Simulation summary

We ran DFT (r2SCAN) on Ga substituting for Mg in MgCN2 (R-3m) (25% Ga) and found that its lattice constant a is 3.255 Å, its lattice parameter c is 14.21 Å, its ⟨d⟩ from the doped site to its 6 NNs is 2.204 Å and its ΔV_atom/V_atom is 0.009 %.

When the neutral point defect V_Cr in Cr2PbK2O8 (No. 166) (relative to the pure elements, supercell of 26 atoms) is calculated with hybrid DFT (HSE06) (remark: doubtful: it includes the strain energy of another functional's geometry), the E_f is 9.78 eV.

When ordered Ta0.5Nb0.5N(10-10) (No. 189) (film 5.9 angstroms in thickness) is calculated with DFT (r2SCAN) (remark: doubtful), the electronic density of states near the Fermi level (within about 0.2 eV) is 0.589 states/eV per atom.

When the point defect Mo_Li in α-Li2O (on 1 of 32 sublattice sites) is calculated with DFT (LDA), the cell spin magnetic moment is 5 μ_B and the maximum spin magnetic moment on a single atom is 3.064 μ_B.

When Sc5In2N7 (C2/m) is calculated with DFT (r2SCAN), the lattice constant a is 10.63 Å, the length of lattice vector b is 3.232 Å and the lattice parameter c is 9.682 Å.

We ran SevenNet-0 (machine-learned potential) on Ca8Y (I4/mmm) (remark: without LO-TO splitting) and found that its maximum zone-center phonon frequency (no LO-TO splitting) is 141 cm^-1.

When the point defect Se_Br in Cs3Cl2Br (No. 164) (on 1 of 4 sublattice sites) is calculated with DFT (r2SCAN), the cell spin magnetic moment is 1 μ_B.

We ran r²SCAN+rVV10 on ordered Ta0.5Nb0.5MoCo5Al (No. 44) and found that its V/N is 11.8 A^3/atom.

We ran EAM (force field) on the (001) surface of TaNi6Cu5 (P2/m) (18.4 Å film) and found that its surface energy γ is 1.43 J/m2.

We ran r²SCAN+SOC on the neutral point defect Cu_Y in Al3Cu2NiY3 (No. 157) (27 atoms per supercell) and found that its electronic density of states near the Fermi level (within about 0.4 eV) is 0.649 states/eV per atom.

We ran vdW-DF-C09 on the point defect Sn_Ge (next to 1 Ge, 3 Pd and 5 Zr) in PdZr2Ge2 (No. 12) (on 1 of 12 sublattice sites) (remark: doubtful: it includes the strain energy of another functional's geometry) and found that its ΔE_sub is 0.97 eV.

When Ir4RuY5(101) (No. 123) (film 13.3 angstroms in thickness) is calculated with GAM (remark: doubtful), the electronic density of states near the Fermi level (within about 0.2 eV) is 0.526 states/eV per atom.

When the point defect In_Al in Al2Ir3Ta (No. 123) (on 1 of 8 sublattice sites) is calculated with MACE-MPA-0 (machine-learned potential), the ΔE_sub is 2.50 eV.

When CsClF2 (No. 12) is calculated with DFT (PBEsol), the B0 is 11 GPa.

When a neutral Ba vacancy in BaSrFe2O6 (P4/mmm) (40-atom cell, from the pure elements) is calculated with DFT (r2SCAN) (remark: doubtful: two programs disagree under PBEsol), the E_f is 9.05 eV.

We ran MEAM (force field) on Co7Ti5 (No. 164) and found that its lowest q = 0 optical phonon frequency ν_opt (minus sign if imaginary) is 97.51 cm^-1.

When FeSr2BaO5(010) (No. 71) (film 11.7 angstroms in thickness) is calculated with hybrid DFT (HSE06), the calculated bandgap is 0.00 eV.

When GaCo2Nb2Sb (No. 122) is calculated with sX-LDA, the calculated direct band gap is 0.504 eV.

When the neutral point defect Hg_Zn (site 2 of 6) in ordered Hg0.25Zn0.75S (No. 160) (relative to the pure elements, supercell of 48 atoms) is calculated with PET-OMat-S (machine-learned potential), the E_f is 1.45 eV.

When GaAuCa(001) (No. 12) (film 10.7 angstroms in thickness) is calculated with HSEsol, the calculated bandgap is 0.00 eV.

When the point defect H_O (5-fold site) in CrLiRbO4 (No. 159) (on 1 of 24 sublattice sites) is calculated with DFT (r2SCAN), the cell spin magnetic moment is 1 μ_B and the maximum spin magnetic moment on a single atom is 0.782 μ_B.

When WNbHf2C3 (No. 2) is calculated with PET-OMAD-S (machine-learned potential), the B0 is 225 GPa.

We ran DFT (PBEsol) on a (001)-oriented film of ZrCr2S4 (slab thickness of about 11 Å, indexed in the ordered cell, S atoms nearest the surface replaced with O) and found that its work function is 5.19 eV.

When CdPb4S3Se2(100) (No. 107) (film 4.2 angstroms in thickness) is calculated with TPSS, the calculated bandgap is 1.88 eV.

We ran DFT (r2SCAN) on Ti8V4PdAu3 (Cm) and found that its V/N is 15.5 A^3/atom.

When a neutral Pt-on-Ag antisite (site 2 of 2) in PtPd5Ag4 (P4/mmm) (40-atom cell, from the pure elements) is calculated with MACE-MPA-0 (machine-learned potential), the E_f is 0.12 eV.

We ran DFT (LDA) on ZrY2Sb3(001) (No. 139) (film 9.0 angstroms in thickness) (remark: doubtful: it includes the strain energy of another functional's geometry) and found that its surface energy γ is 0.77 J/m2.

When MnCa2O3 (No. 71) is calculated with MACE-MPA-0 (machine-learned potential), the B0 is 116 GPa.

When Al2AgAu2Sr (No. 164) is calculated with PET-OMat-S (machine-learned potential), the single-crystal elastic constant C44 is 26.55 GPa, the polycrystalline Poisson's ratio ν (Hill average) is 0.288, the polycrystalline P-wave velocity is 3.617 km/s, the isotropic aggregate VS is 1.973 km/s and the Debye characteristic temperature from elastic data is 235.3 K.

When AlGaNiRu (No. 47) is calculated with hybrid DFT (HSE06), the electronic density of states near the Fermi level (within about 0.4 eV) is 0.180 states/eV per atom, the G_Hill is 118.1 GPa, the Young's modulus (Voigt–Reuss–Hill average) is 297.2 GPa and the polycrystalline Poisson's ratio ν (Hill average) is 0.259.

We ran DFT (PBEsol) on the point defect Sb_Te (next to 1 Cd and 3 Zn) in ordered Cd0.125Zn0.875S0.75Te0.25 (No. 8) (on 1 of 4 sublattice sites) (remark: doubtful) and found that its cell spin magnetic moment is 0.331 μ_B and its maximum spin magnetic moment on a single atom is 0.085 μ_B.

When the point defect Pd_Pt (site 1 of 2) in Pt3Rh (No. 123) (+2.4% biaxial strain in the (001) plane, 1/24 doping) is calculated with r²SCAN-L (remark: doubtful: it includes the strain energy of another functional's geometry), the ΔE_sub is 0.03 eV.